Computed values

silyl-transfer reaction GeCl4 + SiH2Cl2 → GeCl3SiHCl2 + HCl in the gas phase / ωB97M-V//ωB97X-D3(BJ) (remark: not checked against measurements) / activation enthalpy at 298 K (from separated reactants, singlet path) 257.2 kJ/mol